formula, symmetry, case, functional, conduction-band effective mass [mₑ]
smithsonite (zinc carbonate), R3̄c, -, PW91, 0.75
LaYLuAlO6, R3, 1 + 1 superlattice, GGA-PBE, 0.56
tungsten sulfoselenide, P6̄m2, 4 + 4 superlattice, DFT-LDA, 0.53
Cd₃STe₂, Imm2, -, RPBE, 0.09